With DFT (PBEsol), we obtain for the (110) surface of M-type GdTaO4 (C2/c) (9.6 Å film) an average nearest-neighbor distance of 1.962 Å, a vertical distance between the film's topmost and bottommost nuclei of 8.576 Å and a minimum nearest-neighbour distance of 1.844 Å.
Calculations on a (100)-oriented InAg4Au surface (Cmmm) (d_slab = 8.2 Å) with r2SCAN meta-GGA yield an average nearest-neighbor distance of 2.881 Å, a vertical distance between the film's topmost and bottommost nuclei of 6.532 Å and a minimum nearest-neighbour distance of 2.834 Å.
With HSE06 hybrid DFT, we obtain for the (100) surface of SrLaGaO4 (I4mm) (3.8 Å film) an average nearest-neighbor distance of 2.102 Å, a vertical distance between the film's topmost and bottommost nuclei of 2.681 Å and a minimum nearest-neighbour distance of 1.938 Å.
With DFT (PBEsol), we obtain for a (10-10)-oriented RuPdF6 surface (R-3) (d_slab = 4.3 Å) an average nearest-neighbor distance of 1.903 Å, a vertical distance between the film's topmost and bottommost nuclei of 7.530 Å and a minimum nearest-neighbour distance of 1.825 Å.
With HSE06+D3, we obtain for a 2D sheet of HfS2Cl2 (C2/m) (1 ML) an average nearest-neighbor distance of 2.339 Å, a vertical distance between the top and bottom atoms of 3.941 Å, an a-axis lattice constant of 6.365 Å and a b of 11.73 Å.
Calculations on a (010)-oriented Al5AgW2Ti surface (Fmm2) (d_slab = 6.7 Å) with DFT (PBEsol) yield an average nearest-neighbor distance of 2.644 Å, a vertical distance between the film's topmost and bottommost nuclei of 4.806 Å and a minimum nearest-neighbour distance of 2.561 Å.
Calculations on a 2D sheet of CdAt2 (R-3m) (4-layer slab) with HSE06+D3 yield an average nearest-neighbor distance of 3.087 Å, a vertical distance between the top and bottom atoms of 25.25 Å and a mean spacing of neighbouring layers of 7.229 Å.
Calculations on the (001) surface of Rb2TiBr4I2 (C2/m) (12.4 Å film) with HSE06 hybrid DFT yield an average nearest-neighbor distance of 2.807 Å, a vertical distance between the film's topmost and bottommost nuclei of 10.08 Å and a minimum nearest-neighbour distance of 2.481 Å.
Calculations on a (110)-oriented α-rubidium telluride surface (d_slab = 9.4 Å) with HSE06 hybrid DFT yield an average nearest-neighbor distance of 3.563 Å, a vertical distance between the film's topmost and bottommost nuclei of 8.287 Å and a minimum nearest-neighbour distance of 3.497 Å.
With r2SCAN meta-GGA, we obtain for a (010)-oriented Al6CuRu3 surface (Amm2) (d_slab = 6.5 Å) an average nearest-neighbor distance of 2.518 Å, a vertical distance between the film's topmost and bottommost nuclei of 4.676 Å and a minimum nearest-neighbour distance of 2.411 Å.
Calculations on a slab model of the (110) surface of AgNbZr2 (approx. thickness 7 Å, Cd instead of the outermost Ag) with DFT (PBEsol) yield an average nearest-neighbor distance of 2.873 Å, a vertical distance between the top and bottom atoms of 4.974 Å and a nearest-neighbor distance between a substituted site and the rest of the film of 3.027 Å.
Calculations on a (11-20)-oriented ordered Ba0.5Sr0.25Ca0.25 surface (R3m) (d_slab = 4.2 Å) with r2SCAN meta-GGA yield an average nearest-neighbor distance of 4.223 Å, a vertical distance between the film's topmost and bottommost nuclei of 2.712 Å and a minimum nearest-neighbour distance of 4.073 Å.
Calculations on a (101)-oriented δ′-dititanium nitride surface (d_slab = 3.7 Å) with r2SCAN meta-GGA yield an average nearest-neighbor distance of 1.944 Å, a vertical distance between the film's topmost and bottommost nuclei of 2.470 Å and a minimum nearest-neighbour distance of 1.931 Å.
Calculations on a 2D sheet of GeAsSe (C2/m) (3-layer slab) with HSE06+D3 yield an average nearest-neighbor distance of 2.401 Å, a vertical distance between the top and bottom atoms of 15.13 Å and a mean spacing of neighbouring layers of 5.866 Å.
Calculations on the (110) surface of ScZr4N5 (I4/m) (15.2 Å film) with r2SCAN meta-GGA yield an average nearest-neighbor distance of 2.198 Å, a vertical distance between the film's topmost and bottommost nuclei of 14.19 Å and a minimum nearest-neighbour distance of 2.061 Å.
Calculations on a (010)-oriented Rh3Ta2 surface (Fdd2) (d_slab = 9.8 Å) with r2SCAN meta-GGA yield an average nearest-neighbor distance of 2.525 Å, a vertical distance between the film's topmost and bottommost nuclei of 8.878 Å and a minimum nearest-neighbour distance of 2.399 Å.
With HSE06 hybrid DFT, we obtain for a (110)-oriented PdBaS2 surface (Cmcm) (d_slab = 17.0 Å) an average nearest-neighbor distance of 2.543 Å, a vertical distance between the film's topmost and bottommost nuclei of 15.26 Å and a minimum nearest-neighbour distance of 2.331 Å.
Calculations on the (001) surface of ZrRh8Sb2 (Immm) (18.2 Å film) with r2SCAN meta-GGA yield an average nearest-neighbor distance of 2.655 Å, a vertical distance between the film's topmost and bottommost nuclei of 16.53 Å and a minimum nearest-neighbour distance of 2.607 Å.
With r2SCAN meta-GGA, we obtain for a (0001)-oriented GaRh2Sc4 surface (R-3m) (d_slab = 21.8 Å) an average nearest-neighbor distance of 2.744 Å, a vertical distance between the film's topmost and bottommost nuclei of 20.28 Å and a minimum nearest-neighbour distance of 2.718 Å.
With r2SCAN meta-GGA, we obtain for a (110)-oriented NiIr4W5 surface (P4/mmm) (d_slab = 5.8 Å) an average nearest-neighbor distance of 2.662 Å, a vertical distance between the film's topmost and bottommost nuclei of 3.851 Å and a minimum nearest-neighbour distance of 2.508 Å.
Calculations on a (110)-oriented Al2CuPt2Ti surface (P2/m) (d_slab = 11.3 Å) with r2SCAN meta-GGA yield an average nearest-neighbor distance of 2.485 Å, a vertical distance between the film's topmost and bottommost nuclei of 10.29 Å and a minimum nearest-neighbour distance of 2.383 Å.
Calculations on the (10-10) surface of Sc3RhGa3Si2 (P-62m) (17.0 Å film) with r2SCAN meta-GGA yield an average nearest-neighbor distance of 2.590 Å, a vertical distance between the film's topmost and bottommost nuclei of 15.78 Å and a minimum nearest-neighbour distance of 2.507 Å.
With HSE06 hybrid DFT, we obtain for a (010)-oriented WZnCd2O6 surface (P21/c) (d_slab = 11.0 Å) an average nearest-neighbor distance of 1.934 Å, a vertical distance between the film's topmost and bottommost nuclei of 11.37 Å and a minimum nearest-neighbour distance of 1.723 Å.
With r2SCAN meta-GGA, we obtain for the (100) surface of Zr4RhGe (I422) (6.5 Å film) an average nearest-neighbor distance of 2.686 Å, a vertical distance between the film's topmost and bottommost nuclei of 4.835 Å and a minimum nearest-neighbour distance of 2.590 Å.